{"formula": "La- and Mo-codoped o-HfO2 (Pca2₁), La at 12.5% and Mo at 6.25% of the cation sublattice", "case": "stress-free, one quasi-random Hf26La4Mo2O64 cell", "xc": "r2SCAN+rVV10", "cell volume normalised by the number of cation sites [Å3]": 34.82, "mean displacement of the anions along the polar axis from the cubic fluorite positions [Å]": 0.252}
{"formula": "bare W(110)", "case": "ordered monolayer of the thiol C4H10S (R-SH → RS* + ½ H2, R = butyl), 4.04 molecules per nm², 2 per cell", "xc": "rev-vdW-DF2", "remark": "this kind of calculation missed its lab check", "SAM thickness (uncoated surface's top atom to molecules' top atom, H atoms excluded) [Å]": 6.0}
{"formula": "reaction Ru(CH2CHCH2)2(cod)(g) → Ru(s) + 17/2 C(s) + 11/2 CH4(g)", "case": "cod: 1,5-cyclooctadiene", "xc": "optB88-vdW//rev-vdW-DF2", "remark": "this method missed its lab check, putting depositions too far uphill", "reaction energy without zero-point or thermal corrections [eV]": -6.31, "reaction free energy ΔG(T = 200 °C, pi = 1 bar for each gas) [eV]": -9.70, "reaction free energy ΔG(T = 300 °C, pi = 1 bar for each gas) [eV]": -10.33, "reaction free energy ΔG(T = 400 °C, pi = 1 bar for each gas) [eV]": -10.94}
{"formula": "wurtzite aluminium nitride", "sg": "P63mc", "case": "point defect B(i)", "xc": "DD-RSH-CAM", "remark": "a lower state may be missing; this method missed its lab check", "transition level ε(+/0) measured from the VBM [eV]": 4.63, "transition level ε(+/0) measured down from the CBM [eV]": 1.77, "transition level ε(0/-) measured from the VBM [eV]": 5.08, "transition level ε(0/-) measured down from the CBM [eV]": 1.32, "transition level ε(-/2-) measured from the VBM [eV]": 5.66, "transition level ε(-/2-) measured down from the CBM [eV]": 0.73}
{"formula": "reduced-density amorphous InGaZnO4 (ρ = 5.24 g cm⁻³)", "case": "Zn atom (bonded to 3 O and 1 H; to 4 O without the defect; 2.00 Å from the defect) at an O vacancy holding one H (charge -1; as H on metal; the missing O was bonded to 2 Ga and 1 Zn; nearest metals Ga at 1.8 Å, Zn at 2.0 Å, Ga at 2.8 Å, Zn at 3.1 Å and Zn at 3.6 Å)", "xc": "LAK on r2SCAN geometries", "remark": "such values missed their lab check; a learned potential made the glass; it may ionize in a larger cell; metals trap two of the electrons, and in HSE06 such forms are almost never as stable as charge +1", "zinc-67 quadrupolar coupling C_Q [MHz]": 42.3}
{"formula": "clean silicon (001) 2×1 surface with one tin atom in the nearest like top-layer site not bonded to the site", "case": "reaction PH3(g) → PH2* + H* (dissociative adsorption) at the two atoms of one dimer (bare Si and bare Si), 2.36 nm² cell", "xc": "RPBE//r2SCAN+rVV10", "remark": "not checked against measurements; the adsorbed state is at another site", "pre-reaction adsorption energy, negative when bound [eV]": -0.80}
{"formula": "Si(111) slab with every first-layer Si singly terminated by H", "case": "Mo atom (in ClMoO2; bonded to 2 O and Cl, and to Si of the surface) of the adsorbed product of the step Si-H* + MoO2Cl2 → Si-MoO2Cl* + HCl, coverage 0.87 per nm²", "xc": "r2SCAN on r2SCAN+rVV10 geometries", "remark": "the product may have lower forms", "ground-state Bader charge of Mo [e]": 2.00}
{"formula": "Ta substituting for Hf at the 180° domain wall on (010) in ferroelectric orthorhombic (Pca2_1) HfO2", "case": "with the tetragonal pattern reversed and the polar layers in register, which is locally Pbca, charge +1, defect at (0, 0, 0) of the non-polar parent's cell, one defect per 53 Å² of wall, wall moving with oxygen crossing the cation plane", "xc": "PBEsol on r2SCAN+rVV10 geometries", "remark": "not checked against measurements", "energy barrier for moving the defect-free domain wall over the same wall area [eV]": 0.806}
{"formula": "surface reaction CH2C(O)CHC(CH2)O(ads) + O(ads) → CH2C(O)CHC(CH)O(ads) + OH(ads) on Rh(211)", "xc": "rev-vdW-DF2", "remark": "not checked against measurements", "ΔrE for separately adsorbed species [eV]": -0.19}
{"formula": "hexagonal elemental ruthenium", "sg": "P63/mmc", "case": "P on Ru's site at the I2 stacking fault on (0001)", "xc": "PBEsol on r2SCAN geometries", "remark": "not checked against measurements", "ΔE_seg (site adjacent to the fault plane, nearest position, negative = segregation favored) [eV]": -0.389}
{"formula": "amorphous oxide of Ga and Zn in the atomic ratio 5:1", "case": "O atom (bonded to 3 Ga; 3.43 Å from the defect) at interstitial H (charge -1; as H on metal; nearest metals Ga at 1.6 Å, Ga at 2.4 Å, Ga at 2.9 Å, Ga at 3.0 Å and Zn at 3.1 Å)", "xc": "LAK on r2SCAN geometries", "remark": "such values missed their lab check; a learned potential made the glass; usually not the lowest form at this charge", "electric quadrupole coupling constant C_Q of the O-17 nucleus [MHz]": 5.36}
{"formula": "gaseous N,N'-dimethyl-2,4-pentanediimine (enamine) (Hnacnac)", "case": "C atom (bonded to 3 H and N; C-N 1.45 Å), isolated molecule", "xc": "HSE06 ΔSCF on r2SCAN+rVV10 geometries", "C 1s core ionization energy (vacuum-level reference, calibrated using one measured peak) [eV]": 290.67, "C 1s core-level shift with respect to C bound to 4 H atoms in gaseous CH4 [eV]": -0.17}
{"formula": "dissociation step *CH3C(C)NCCHN → *CH3C(C)NC + *HCN on the (110) facet of CoAl terminated by both Al and Co", "xc": "r2SCAN+rVV10//rev-vdW-DF2", "remark": "not checked against measurements; the energy of spin polarization is rev-vdW-DF2's; the program warned about an electronic state; the slab's lower magnetic state isn't used", "ΔrE for separately adsorbed species [eV]": -0.60}
{"formula": "Cu on Ga's site with added H near the interface of amorphous Al2O3 on amorphous InGaZnO4", "case": "1.9 Å into the amorphous InGaZnO4 from interface 1", "xc": "DFT-HSE06", "remark": "one site in one model; an unsure charge correction; includes a wider rearrangement of the stack; not checked against measurements", "Eb (positive if bound) vs. interstitial H 4.7 Å into amorphous InGaZnO4, EF at the conduction band minimum of amorphous InGaZnO4 [eV]": 0.31}
{"formula": "β-trisilicon tetranitride", "sg": "P63/m", "case": "point defect Si(N), charge 0, spin 1/2, on the N site with 3 Si at a mean 1.73 Å, about C3h symmetry", "xc": "DFT-HSE06", "remark": "this charge is never the stable one", "integrated spin density summed over all N sites [electrons]": 0.33, "integrated spin density summed over all Si sites [electrons]": 0.67}
{"formula": "Al7BN8", "sg": "Cm", "case": "Mg on B's site, an ordered alloy", "xc": "DFT-r2SCAN", "closest magnesium–nitrogen distance, charge state 0 [Å]": 2.02, "displacement of Mg from the lattice site in charge state 0 [Å]": 0.18, "closest magnesium–nitrogen distance, charge state -1 [Å]": 2.05, "displacement of Mg from the lattice site in charge state -1 [Å]": 0.11}
{"formula": "Li2RhIn", "sg": "F-43m", "case": "r2SCAN structure", "xc": "DFT-PBEsol", "areal ballistic conductance for transport normal to the (001) plane [×10¹⁵ S/m²]": 0.726, "areal ballistic conductance for transport normal to the (110) plane [×10¹⁵ S/m²]": 0.684, "areal ballistic conductance for transport normal to the (111) plane [×10¹⁵ S/m²]": 0.687}
{"formula": "α-gallium mononitride", "case": "point defect Ga(i), charge +2, spin 1/2, about C3v symmetry, nucleus: N with 5 Ga at 1.95 to 2.23 Å, 1.95 Å from the atom with the most spin, mean of 3 alike", "xc": "PBEsol on HSE06 geometries", "isotropic hyperfine parameter A_iso of ¹⁴N [MHz]": 34.9, "axial part b of the ¹⁴N hyperfine interaction (A∥ = a_iso + 2b) [MHz]": 3.03, "e²Qq/h (¹⁴N) [MHz]": 0.70, "atomic spin population (Voronoi partitioning) [electrons]": 0.068}
{"formula": "I/Al3Ti(110) adlayer system with atomic I on the Al termination", "case": "1.4 nm² cell", "xc": "rev-vdW-DF2", "remark": "not checked against measurements; the surface itself rearranges", "mean reaction energy per adsorbate for forming the adlayer from I2(g), at 8.6 nm⁻² [eV]": -1.21}
{"formula": "a shorted capacitor of wurtzite Al0.67Sc0.33N (0001) between Mo(110) electrodes", "case": "8 cation planes thick, ordered alloy with zigzag chains of the rarer cation, bcc Mo strained to fit the film, abrupt single-domain model, with 2/3 N added for each outermost cation at its top interface, polarized toward the top interface", "xc": "PBEsol on r2SCAN+rVV10 geometries", "remark": "the same calculation in HSE06 missed its lab check", "conduction-band offset from the electrode Fermi level (P away from the interface) [eV]": 0.83, "Schottky barrier for electrons ΦBn (P toward the contact) [eV]": 1.36, "φBp at the interface where P points from the electrode into the film [eV]": 2.04, "hole Schottky barrier height with polarization pointing toward the interface [eV]": 1.52}
{"formula": "gaseous RuCl2Br", "case": "name: bromodichlororuthenium", "xc": "CCSD(T)//ωB97X-D3(BJ)", "remark": "not checked against measurements", "IE_v [eV]": 9.46, "electron affinity at the fixed neutral geometry [eV]": 3.06, "adiabatic electron affinity EA_ad [eV]": 3.79, "VDE (anion) [eV]": 4.18}
{"formula": "(Al,Ce):Hf0.5Zr0.5O2, tetragonal P42/nmc, 6.25% Al plus 3.12% Ce cation-site substitution with compensating vacancies on 1.56% of O sites", "case": "stress-free, one quasi-random Zr15Hf14Al2CeO63 cell", "xc": "DFT-HSE06", "remark": "not checked against measurements; the tetragonal cell is distorted, and is tetragonal only on average", "shortest pseudocubic lattice parameter [Å]": 5.067, "intermediate-length cell edge in the pseudocubic setting [Å]": 5.091, "longest edge of the pseudocubic cell [Å]": 5.214}
{"formula": "a-In–Ga–Zn–O with cation ratio In:Ga:Zn = 1:1:2", "case": "Zn atom (bonded to 4 O; 3.65 Å from the defect) at interstitial H (charge +1; as a hydroxyl; nearest metals Zn at 2.4 Å, Zn at 2.6 Å, Zn at 2.9 Å, In at 2.9 Å and In at 3.4 Å)", "xc": "HSE06 on r2SCAN geometries", "remark": "such values missed their lab check; a learned potential made the glass", "zinc-67 quadrupolar coupling C_Q [MHz]": 17.8}
{"formula": "aqueous-phase scission of the tantalum–oxygen bond in TaO(OH)2-OTaO(OH)2 (a molecular model for Ta2O5) by NH3", "case": "3 further explicit waters, etchant at 1 mol/L, a path on which the metal first binds the new group", "xc": "ωB97M-V/SMD//B3LYP-D4", "remark": "this method missed its lab check; the metal has fewer neighbors than in many solids, so may react far more easily than its film; the metal may hold too few waters; ωB97M-V's barriers on metals are below measured ones; forms with a further bridge, which can be much lower, were left out", "Gibbs free energy barrier at 25 °C (largest rise from the reactants or any preceding minimum) [kJ/mol]": 67.4, "base-10 logarithm of the per-bond Eyring rate in s⁻¹ at 25 °C and an etchant concentration of 1 mol L⁻¹": 1.0}